formula & symmetry & system & theory & remark & result \\
\hline
hexagonal elemental fluorine (F) & P6$_3$/m, No. 176 & at 4 GPa & r2SCAN+D3(BJ) & doubtful: two programs disagree under rVV10 & average volume per atom 12.2 Å³/atom \\
Hf3NbCN2 & I4mm & - & SG4 & - & average volume per atom 12.9 Å³/atom \\
Cr6ZnSi & P4/mmm & - & PET-OMat-S (machine-learned potential) & - & compression modulus 112 GPa \\
cubic CoTa & Pm$\bar{3}$m, No. 221 & - & r2SCAN meta-GGA & not the ground state & D(E) averaged from about 0.2 eV below to about 0.2 eV above E$_F$ 0.296 states/eV per atom; ⟨v$_F$⟩ 4.746 10⁵ m/s; DOS spin polarization near E$_F$ 35.53 %; largest atomic spin magnetic moment 1.681 Bohr magnetons \\